DFT results

| Crystal | Space group | System | Method | Surface energy γ [J/m^2] |
|---|---|---|---|---|
| (331)-oriented Ni2HfGe surface | #225 | without spin polarization | DFT (r2SCAN) | 1.63 |
| orthorhombic ZnSb | Pbca | (001) surface | r2SCAN+rVV10 | 0.52 |
| (010)-oriented indium niobate surface | #12 | - | DFT (r2SCAN) | 0.82 |
| (210)-oriented Tl2ErCl5 surface | #62 | - | r2SCAN+rVV10 | 0.30 |
| ZrTiCo4 | F-43m | (110) surface | DFT (r2SCAN) | 2.50 |
| (101)-oriented GaAl2Sb3 surface | #9 | - | r2SCAN+rVV10 | 0.74 |
| (111)-oriented η6-Cu5Sn4 surface | #5 | - | DFT (r2SCAN) | 0.88 |
| (110)-oriented MnPtBe2 surface | #225 | - | DFT (r2SCAN) | 1.97 |
| (001)-oriented Sc5Sb4S surface | #139 | - | DFT (r2SCAN) | 0.48 |
| MnSc2Se4 | Fd-3m | (311) surface | DFT (r2SCAN) | 0.66 |
| AuSc3O6 | P-1 | (1-10) surface | r2SCAN+rVV10 | 1.32 |
| (001)-oriented BaBi3 surface | #12 | - | DFT (r2SCAN) | 0.29 |
| (110)-oriented Mn2ScO5 surface | #63 | - | DFT (r2SCAN) | 0.72 |
| (21-30)-oriented AgScO2 surface | #194 | - | DFT (r2SCAN) | 1.08 |
| (103)-oriented Rb3I2Br surface | #71 | - | r2SCAN+rVV10 | 0.15 |
| (401)-oriented ThNb2O7 surface | #12 | - | DFT (r2SCAN) | 0.86 |